Computed values

PBEsol ΔSCF on r2SCAN+rVV10 geometries run on amorphous Al2O3 bearing 7.2 OH groups per square nanometer, Al atom (bonded to 3 C, and to O of the surface) of intact adsorbed AlEt3, adsorbed at a surface density of 0.90 × 10¹⁴ per cm² (remark: not checked against measurements; one small patch, and a learned potential made the glass; the surface is metastable, as it has a lower form) finished: Al 2p3/2 core-level shift relative to Al bonded to 3 C in gas-phase AlEt3 = -2.11 eV
RPBE ΔSCF on r2SCAN+rVV10 geometries run on bare RuAl(110) surface, surface Al atom (bonded to 6 Ru and 4 Al, and to Al of the adsorbate; 0.1 Å below the adsorbate-free surface's top heavy atom) beside intact adsorbed AlEt3, adsorbed at a surface density of 1.00 × 10¹⁴ per cm² (remark: its lab check passed, but had no case like this) finished: Al 2p3/2 binding energy shift relative to the substrate peak = 0.13 eV